At the DFT (PBEsol) level, Ti2GaC (space group R3m, no. 160) shows a N(E) within ~0.2 eV of E_F of 0.322 states/eV per atom, a Fermi-surface average of v_F of 4.468 10⁵ m/s, a Hill shear modulus of 111.3 GPa, a modulus of elasticity (Hill average) of 267.3 GPa, an elastic tensor component C11 of 318.9 GPa and an elastic tensor component C12 of 75.99 GPa.
According to DFT-LDA, SrIr5 (space group P6/mmm) has a N(E) within ~0.2 eV of E_F of 1.372 states/eV per atom.
At the HSEsol level, Nb3As (space group Pm-3n, no. 223) (remark: doubtful) shows a N(E) within ~0.2 eV of E_F of 0.298 states/eV per atom.
At the HSE06 hybrid DFT level, YRuGa (space group P-6m2, no. 187) shows a N(E) within ~0.2 eV of E_F of 0.515 states/eV per atom and a Fermi-surface average of v_F of 6.071 10⁵ m/s.
At the HSE06 hybrid DFT level, WP (space group P63/mmc, no. 194) (starting from the NiAs-type structure) shows a N(E) within ~0.2 eV of E_F of 0.320 states/eV per atom and a Fermi-surface average of v_F of 8.111 10⁵ m/s.
According to HSE06 hybrid DFT, PtAu2 (space group P-3m1, no. 164) has a N(E) within ~0.2 eV of E_F of 0.322 states/eV per atom and a Fermi-surface average of v_F of 10.39 10⁵ m/s.
According to r2SCAN meta-GGA, In3AlNAs3 (space group Pmm2, no. 25) (at 2 GPa) has a N(E) within ~0.2 eV of E_F of 0.020 states/eV per atom.
At the r2SCAN meta-GGA level, RhPb2 (space group Fm-3m, no. 225) shows a N(E) within ~0.2 eV of E_F of 0.486 states/eV per atom and a Fermi-surface average of v_F of 7.763 10⁵ m/s.
According to PBEsol+SOC, tetragonal LaC2 has a N(E) within ~0.2 eV of E_F of 0.327 states/eV per atom.
According to vdW-DF-cx, Sc2GeTe (space group P63/mmc, no. 194) has a N(E) within ~0.2 eV of E_F of 0.219 states/eV per atom.
According to DFT (PBEsol), BaAg3Ga (space group I4mm, no. 107) has a N(E) within ~0.2 eV of E_F of 0.516 states/eV per atom, a direction-averaged ω_p of 3.892 eV, an intraband plasma frequency ω_p (E ∥ ab) of 4.055 eV, a c-axis Drude plasma frequency of 3.543 eV, a (ρλ)_avg over directions of 18.45 10⁻¹⁶ Ω m² and a basal-plane ρλ of 16.61 10⁻¹⁶ Ω m².
At the optB88-vdW level, V3Mo3Au2 (space group R32) (remark: doubtful) shows a N(E) within ~0.2 eV of E_F of 1.211 states/eV per atom.
According to OFR2, PdRhIn2 (space group Fm-3m, no. 225) has a N(E) within ~0.2 eV of E_F of 0.529 states/eV per atom and a Fermi-surface average of v_F of 6.598 10⁵ m/s.
According to HSE06 hybrid DFT, BaLu2Se3 (space group P-3m1, no. 164) has a N(E) within ~0.2 eV of E_F of 0.361 states/eV per atom.
At the DFT (PBEsol) level, PtNi3 (space group R-3m, no. 166) (under +3% shear between [1-100] and [0001]) shows a N(E) within ~0.2 eV of E_F of 1.591 states/eV per atom, a Fermi-surface average of v_F of 2.681 10⁵ m/s, a spin polarization near E_F of -76.64 %, a highest spin moment of any atom of 0.738 μ_B, a strain energy of 3.343 meV atom⁻¹ and a shear stress component of 3.027 GPa.
At the DFT (PBEsol) level, PtPd6Cu (space group Fm-3m, no. 225) shows a N(E) within ~0.2 eV of E_F of 1.487 states/eV per atom, a Hill shear modulus of 63.42 GPa, a modulus of elasticity (Hill average) of 173.0 GPa, an elastic tensor component C11 of 261.7 GPa, an elastic tensor component C12 of 186.5 GPa and an elastic tensor component C44 of 90.05 GPa.
According to HSE06 hybrid DFT, L11 CuNi (space group R-3m) has a N(E) within ~0.2 eV of E_F of 0.150 states/eV per atom, a spin polarization near E_F of 43.93 % and a highest spin moment of any atom of 1.143 μ_B.
According to BEEF-vdW, Ta2Ru (space group I4/mmm, no. 139) has a N(E) within ~0.2 eV of E_F of 0.920 states/eV per atom, a Fermi-surface average of v_F of 3.674 10⁵ m/s, a direction-averaged ω_p of 5.535 eV, an intraband plasma frequency ω_p (E ∥ ab) of 5.937 eV, a c-axis Drude plasma frequency of 4.627 eV and a (ρλ)_avg over directions of 8.133 10⁻¹⁶ Ω m².
At the AM05 level, Cu2Ti (space group Cmcm, no. 63) shows a N(E) within ~0.2 eV of E_F of 0.550 states/eV per atom.
According to HISS, SrRuIrAs2 (space group I-4m2, no. 119) (at the lattice parameters of BaRuIrAs2) has a N(E) within ~0.2 eV of E_F of 0.289 states/eV per atom.
At the OFR2 level, SrTiSb (space group I4/mmm, no. 139) (-0.5% equibiaxial strain in (110)) shows a N(E) within ~0.2 eV of E_F of 1.030 states/eV per atom, a strain energy of 0.718 meV atom⁻¹ and a mean biaxial stress (tension positive) of -0.574 GPa.
According to DFT (PBEsol), SnCd2SSe2 (space group P3m1) has a N(E) within ~0.2 eV of E_F of 0.104 states/eV per atom.
According to HSE06 hybrid DFT, Ca2ScAg3 (space group P4/mmm) has a N(E) within ~0.2 eV of E_F of 0.547 states/eV per atom.
According to HSE06 hybrid DFT, Ta3W2N5 (space group P-6m2, no. 187) has a N(E) within ~0.2 eV of E_F of 0.282 states/eV per atom.
According to rev-vdW-DF2, CaNiAg (space group Imma) has a N(E) within ~0.2 eV of E_F of 0.474 states/eV per atom.
At the DFT (PBEsol) level, Hf2MoCu (space group P4/mmm, no. 123) shows a N(E) within ~0.2 eV of E_F of 0.854 states/eV per atom, a Fermi-surface average of v_F of 4.039 10⁵ m/s, a Hill shear modulus of 57.15 GPa, a modulus of elasticity (Hill average) of 151.9 GPa, an elastic tensor component C11 of 236.5 GPa and an elastic tensor component C12 of 129.3 GPa.
According to BEEF-vdW, Ta2Mo3IrAl2 (space group P4mm) has a N(E) within ~0.2 eV of E_F of 0.781 states/eV per atom.
According to vdW-DF2, delafossite PdCoO2 has a N(E) within ~0.2 eV of E_F of 0.237 states/eV per atom and a Fermi-surface average of v_F of 3.778 10⁵ m/s.
At the PBEsol+SOC level, SrAuGe (space group P-6m2, no. 187) shows a N(E) within ~0.2 eV of E_F of 0.440 states/eV per atom.
According to vdW-DF3-opt1, In5N4 (space group R-3m, no. 166) has a N(E) within ~0.2 eV of E_F of 0.084 states/eV per atom.
According to DFT-LDA, CaNi3Al2 (space group P6/mmm, no. 191) (remark: doubtful) has a N(E) within ~0.2 eV of E_F of 0.382 states/eV per atom.
According to BLYP, Ru7Rh (space group P-6m2, no. 187) has a N(E) within ~0.2 eV of E_F of 0.846 states/eV per atom.